sinoite (Si₂N₂O), manganese incorporated on the silicon sublattice (Mn_Si), charge -1, spin 2, about C1 symmetry, nucleus: Si with 1 O at 1.63 Å and 3 N at 1.68 to 1.73 Å, 2.96 Å from the atom with the most spin by PBEsol on HSE06 geometries (remark: the isotropic part lacks core polarization) -> isotropic HFCC of ²⁹Si -5.99 MHz, silicon-29 dipolar hyperfine coupling constant (A∥ − A_iso)/2 -0.63 MHz